crystal; space group; case; functional; remark; result
t-HfO₂:Er (P42/nmc) with 6.25% Er on the cation sublattice and 1.56% charge-compensating V_O on the O sublattice; -; epitaxially strained to the (111) plane of the polar phase at -2% biaxial strain, in its own lowest-energy orientation, single Hf₃₀Er₂O₆₃ SQS; r2SCAN+rVV10; the tetragonal cell is distorted, and is tetragonal only on average; "average Z*_Born(Er) 3.96 e; average Z*_Born(Hf) 5.17 e; average Z*_Born(O) -2.59 e"
gaseous Ti(OtBu)⁻; -; triplet, anion of: (tert-butoxo)titanium; ωB97X-D3(BJ); -; "net atomic charge of titanium in the Hirshfeld scheme -0.56 e; Hirshfeld charge on the tert-butoxide ligand -0.44 e; unpaired spin population on titanium from Hirshfeld analysis 1.96; Hirshfeld α − β electron population of the tBuO ligand 0.04"
the aqueous cleavage of the Ge-Ge bond of GeH2(GeH3)-GeH3 (a cluster model of germanium) by water (helped by HF); -; 3 further explicit waters, etchant at 1 mol/L, an alternative to the lowest path found, direct path with no adduct; ωB97M-V/SMD//B3LYP-D4; "this method missed its lab check; rough, as a constrained structure stands in for a saddle; ωB97M-V's barriers for Ge and SiGe are far above those from measured etch rates"; Gibbs free energy barrier at 25 °C (largest rise from the reactants or any preceding minimum) 175.2 kJ/mol
monoclinic hafnium(IV) oxide; -; vanadium-for-Hf substitution, net charge +1 e; r²SCAN; -; off-center displacement of V 0.13 Å
bare Ir(111) surface; -; ordered monolayer of the phosphonic acid C8H19O3P (R-PO(OH)2 → RPO3H* + ½ H2, R = octyl), surface density 5.24 molecules per nm², 1 in each cell; BEEF-vdW on rev-vdW-DF2 geometries; not checked against measurements; work function of the surface without the monolayer 5.72 eV
Zn-site-doped ZnO (P63mc, [Sc]/([Sc]+[Zn]) = 2.78%, N_Sc = 1.2×10²¹ cm⁻³); -; periodic dopants in the neutral charge state, lattice vectors of the r2SCAN-relaxed undoped host, spin-orbit effects omitted; r²SCAN; not checked against measurements; E_F relative to the CB edge (undoped host, equal number of excess electrons, jellium countercharge) 1.222 eV
SrCd₂ intermetallic; Imma; r2SCAN-relaxed structure, a < b < c; r2SCAN + Boltzmann transport with a constant mean free path; "this method missed its lab check; the bands' parts of the mean Hall coefficient nearly cancel, so unequal scattering could change even its sign"; "ordinary Hall coefficient R_0 at 295 K in a weak field parallel to a (negative for electron-like carriers) -2.27 ×10⁻¹⁰ m³/C; initial slope dρ_H/dB of the ordinary Hall resistivity for B ∥ b at 295 K (negative if electron-like) 2.39 ×10⁻¹⁰ m³/C; ordinary part of the weak-field Hall coefficient at 295 K for H//c (R_H < 0 if electron-like) 0.784 ×10⁻¹⁰ m³/C; ordinary Hall effect (OHE) coefficient averaged over orientations at 295 K (weak field, negative for electrons) 0.301 ×10⁻¹⁰ m³/C"
amorphous Ga-Zn-O with Ga:Zn = 1:1; -; "Ga atom (bonded to 4 O; 3.85 Å from the defect) at interstitial H (charge -1; as H on metal; nearest metals Ga at 1.6 Å, Ga at 2.2 Å, Ga at 3.0 Å, Zn at 3.1 Å and Zn at 3.3 Å)"; r²SCAN; "such values missed their lab check; a learned potential made the glass; usually not the lowest form at this charge"; "⁷¹Ga quadrupolar coupling constant C_Q -7.3 MHz; electric field gradient asymmetry parameter 0.30"
the transition state of the gas-phase reaction SiCl3(CH2CH2CH3) + HOSiH2OSiH2OH → SiCl2(CH2CH2CH3)(OSiH2OSiH2OH) + HCl; -; "singlet path; second reactant: a molecular model of a pair of neighbouring silanols; surface modeled: silica"; ωB97X-D3(BJ); -; "bond-breaking Si···Cl distance 2.57 Å; Mayer bond order of the breaking Si–Cl bond 0.50; bond-breaking H···O distance 1.01 Å; Mayer bond order of the breaking H–O bond 0.73; bond-forming Si···O distance 1.76 Å; Mayer bond order of the developing silicon–oxygen bond 0.83"
NbCl₅ + AlH₃ → NbHCl₄ + AlH₂Cl TS (ligand exchange, gas phase); -; singlet channel, step 2 out of 2; ωB97X-D3(BJ); -; "Al–Cl distance (bond formed in the reaction) 2.21 Å; Mayer bond order of the Al–Cl bond formed in the reaction 0.76"
free-standing ZrO₂ slab (parent phase: monoclinic P21/c, orientation: (-111), cation layers: 10); -; uncovered surfaces; r2SCAN+rVV10; not checked against measurements; "surface stress along the 6.76 Å cell edge (tensile positive) 3.67 N/m; surface stress component perpendicular to the 6.76 Å axis (positive in tension) 2.20 N/m; magnitude of the surface shear stress along the 6.76 Å cell edge 0.15 N/m"
bridged organosilica glass (SiCOH) with 25% CH₂ and 75% O bridges (simulated as Si₃₂C₁₆O₄₈H₃₂); -; reaction Si-O + HF → Si-F + H-O of one molecule with one Si-O bond, site selected as typical, Si–O distance 1.62 Å, first shell of 4 O for the attacked Si and 2 Si for the leaving O, Si–O–Si = 144°; r2SCAN+rVV10; "barely checked against measurements; the glass is a bond-switching model; probably about 0.2 eV too low, to judge by coupled cluster on molecules"; "E_TS (vs. free gas + empty glass) 0.93 eV; E_TS − E(lowest state of the molecule beside the bond) 1.43 eV"
amorphous SiO₂ with a surface OH concentration of 4.1 per nm²; -; "reaction O-H* + O-ZrCl3* → (O)2ZrCl2* + HCl (later ligand exchange; following O-H* + ZrCl4 → O-ZrCl3* + HCl; the grafted Zr is bonded to one O and one OH of the surface), 1.45 nm² supercell"; RPBE//r2SCAN+rVV10; "r2SCAN+rVV10 missed its lab check on barriers; a higher saddle may lie on the way; one patch of a glass that a learned potential made; the saddle may be that of another motion"; "energy barrier 0.32 eV; reverse activation energy from the adsorbed products 0.00 eV; energetic span δE, max(E_j − E_i) with state j after state i, desorption included 0.32 eV"
gas-phase dissociative electron attachment e⁻ + BMe(NMe3) → B(NMe3) + CH3⁻; -; -; CCSD(T)//ωB97X-D3(BJ); not checked against measurements; 0 K thermochemical threshold energy 3.48 eV
TiN(100) (clean surface); -; "reaction AcOH → OAc* + H* (by O-H scission, with the H going to the surface's N; AcOH = acetic acid), surface cell area 1.16 nm²"; optB88-vdW//r2SCAN+rVV10; "r2SCAN+rVV10 missed its lab check on barriers; its electronic state is in doubt; the saddle may be that of another motion"; "E_a from the adsorbed state 0.04 eV; E_TS − E(separated reactants) -1.08 eV; highest energy barrier from a minimum lying on the path itself 0.51 eV"
the aqueous equilibrium [Cu(H2O)6]²⁺ + C7H4O3²⁻ ⇌ [Cu(C7H4O3)(H2O)4] + 2 H2O; -; ligand, in any protonation state: salicylate; LC-ωPBE-D3(BJ)/SMD//B3LYP-D4 with no outer waters; "the same calculation in ωB97M-V/SMD missed its lab check; the method's mean absolute error on like measurements is 8.8 log units"; lg K for complex formation at 25 °C 27.2
reactant complex of the gas-phase reaction Si(CH3)3(NHSi(CH3)3) + Si(OH)(OSiH3)3 → Si(CH3)3(OSi(OSiH3)3) + Si(CH3)3(NH2); -; "singlet; second reactant: a molecular model of a lone silanol; surface modeled: silica"; PW6B95-D3(BJ)//ωB97X-D3(BJ); not checked against measurements; enthalpy change from the free reactants at 298 K -42.6 kJ/mol
CaCu5-type YCu₅; -; -; PBEsol; not checked against measurements; "ballistic conductance per unit area across the (0001) plane 0.979 ×10¹⁵ S/m²; ballistic conductance per unit area across the (10-10) plane 0.603 ×10¹⁵ S/m²; ballistic conductance per unit area across the (11-20) plane 0.634 ×10¹⁵ S/m²; ballistic conductance per unit area across the (10-11) plane 0.889 ×10¹⁵ S/m²; average Sharvin conductance per unit area over all plane orientations 0.784 ×10¹⁵ S/m²"
bare α-Al2O3(0001); -; N atom (bonded to N and C) of intact adsorbed benzotriazole, coverage 0.73 per nm²; r2SCAN ΔSCF on r2SCAN+rVV10 geometries; "its lab check passed, but had no case like this; less sure, as electrons probably drifted into a level that the hole pulls down"; N 1s core-electron binding energy (CEBE) from the adsorbate-free substrate's vacuum level on a scale anchored to one measured line 404.98 eV
GaN(0001), with three Cl for every four top Ga atoms; -; etch step *GaCl + *N + HF(g) + H2O(g) → *GaCl-F + *N-H + H2O(g) (HF splitting its H-F bond over GaCl and N, with H2O as the proton's relay), reactant-state bonds at one N centre: r(N–Ga) = 1.93/1.94/1.95/1.98 Å, cell area = 1.05 nm²; r2SCAN+rVV10; "not checked against measurements; a higher saddle may lie on the way; other bonds change too; the polar slab has an unscreened field; the product isn't quite the equation's; the saddle covers only a later part of the step; the saddle covers only part of the step"; reverse activation energy from the adsorbed products 0.90 eV
amorphous Ga-Zn oxide (Ga:Zn = 1:5); -; "Zn atom (neighbours O at 1.96, 1.99, 2.13 and 2.22 Å; H at 1.86 Å; nearest metal Zn at 2.77 Å; 1.86 Å from the defect) at an O vacancy holding one H (charge 0; as H on metal; the missing O was bonded to 4 Zn; nearest metals Zn at 1.9 Å, Zn at 1.9 Å, Zn at 1.9 Å, Zn at 2.7 Å and Zn at 2.9 Å)"; LAK on r2SCAN geometries; "not checked against measurements; a learned potential made the glass; it may ionize in a larger cell; the isotropic part lacks core polarization; this form is never the stable one in HSE06"; "⁶⁷Zn isotropic hyperfine parameter A_iso 32.1 MHz; ⁶⁷Zn hyperfine principal value (smallest in magnitude) 29.9 MHz; ⁶⁷Zn hyperfine principal value (intermediate in magnitude) 30.7 MHz; largest-magnitude principal component of the zinc-67 hyperfine interaction 35.7 MHz"
gas-phase reaction BMe3(NH2Me) → BMe3 + MeNH2; -; -; PBE0-D3(BJ); -; "initial-state B-N bond length for the ligand that is lost 1.669 Å; sum of Wiberg-Mayer bond orders to the leaving ligand 0.67; relaxed bond stiffness (inverse compliance) of the bond being cleaved 149 N/m; Q_Bader(L), L = leaving ligand, reactant geometry 0.08 e; D_e (frozen fragment geometries) 166 kJ/mol"
wurtzite zinc monoxide; P6₃mc; Au-for-Zn substitution (Au_Zn), q = -1, Au relaxed off-site, no electron–phonon scattering, defect density 1e20 cm⁻³, T = 300 K, relaxation time approximation; PBEsol (partly with r2SCAN force constants) + T-matrix and Boltzmann transport; "the same calculation in r2SCAN missed its lab check on dopants that give free carriers; the defect's scattering is probably a little low"; "frequency below which phonons carry 50% of the heat 2.3 THz; phonon mean free path Λ corresponding to a normalized cumulative thermal conductivity of 50% 34 nm"
electron-induced heterolytic cleavage PO₂I → PO₂⁻ + I⁺ in the gas phase; -; -; CCSD(T)//ωB97X-D3(BJ); not checked against measurements; 0 K thermochemical threshold energy 9.00 eV
adlayer of dmap on Ni/Si-terminated NiSi(111); -; 1.54 nm² cell, dmap: 1-dimethylamino-2-propoxide; optB88-vdW//rev-vdW-DF2; "not checked against measurements; the surface itself rearranges; a forced packing, past saturation"; mean formation energy per adsorbate at 5.2 per nm², referenced to CH₄(g), H₂O(g), NH₃(g) and H₂(g) 4.42 eV
clean Cu(111) surface; -; "reaction Ru(dmbd)(CO)3 → Ru(dmbd)(CO)2* + CO* (Ru(dmbd)(CO)3 = tricarbonyl(2,3-dimethylbutadiene)ruthenium) at a full inhibitor layer of butylphosphonic acid (bound by BuPO3H2 → PC4H10O3* + ½ H2; 5.4 per nm²), less one molecule per cell,, surface cell area 1.48 nm²"; r2SCAN+rVV10; "not checked against measurements; the inhibitors move aside, over an unknown barrier; the reference layer relaxed to a lower form"; ΔE_rxn (separated reactants → adsorbed products) 1.25 eV
the gas-phase reaction SiI4 + HF → SiFI3 + HI; -; -; PBE0-D3(BJ); -; "ΔH_298K for the reaction -40.5 kJ/mol; ΔS of reaction at T = 298 K and p = 1 bar 19 J/(mol K)"
aqueous cleavage of the Si-O bond of Si(OH)-O at a corner of the cube Si8O12, whose other corners bear H (a cluster model of SiO2) by HF2⁻; -; 1 M etchant, 3 more waters treated explicitly, associative channel; PBE0-D3(BJ)/SMD//B3LYP-D4; "this method missed its lab check; in ωB97M-V/SMD it lies below a neighboring minimum, so is no barrier from that side"; free energy of the Si–F bond-forming transition state TS1 relative to the isolated reactants at 25 °C 28.5 kJ/mol
AlN (wurtzite), In content 33.3% of cation sites; -; film orientation (0001), +1% biaxial strain, Al₃₂In₁₆N₄₈ simulation cell, one quasi-random structure; PBEsol; the same calculation in r2SCAN+rVV10 missed its lab check; "ion-clamped dielectric constant perpendicular to c 5.53; extraordinary component of the high-frequency dielectric tensor, E ∥ c 5.78"
amorphous In-Ga-Zn-O (In:Ga:Zn = 1:3:6); -; Ga atom (bonded to 6 O at 1.91 to 2.10 Å), pristine, quenched model 3; r²SCAN; "such values missed their lab check; a learned potential made the glass"; "⁷¹Ga quadrupolar coupling constant C_Q 6.7 MHz; electric field gradient asymmetry parameter 0.75"
amorphous In-Ga-Zn-O (In:Ga:Zn = 4:2:3); -; "Zn atom (bonded to 4 O; to 3 O without the defect; 3.88 Å from the defect) at an O vacancy holding one H (charge -1; as H on metal; the missing O was bonded to 2 In and 2 Zn; nearest metals Zn at 1.8 Å, Zn at 1.9 Å, In at 2.1 Å, In at 2.5 Å and Zn at 3.6 Å)"; LAK on r2SCAN geometries; "such values missed their lab check; a learned potential made the glass; it may ionize in a larger cell; metals trap two of the electrons, and in HSE06 such forms are almost never as stable as charge +1"; C_Q (e²qQ/h) of ⁶⁷Zn 21.2 MHz
Sc substituting for Al at the asymmetric 35.4° grain boundary (1 -4 1)/(-11 -4 5) (Σ27) in L12 Al3Sc; -; lowest-energy configuration found, 1.88 antisites/nm²; r2SCAN + Landauer transport; this method missed its lab check on pure metals' clean boundaries; "RA 1.87 fΩ m²; R̄ (incident from (1 -4 1) grain) 52.1 %; R̄ (incident from (-11 -4 5) grain) 51.1 %; Landauer conductance per unit cross-sectional area 0.2763 ×10¹⁵ S/m²"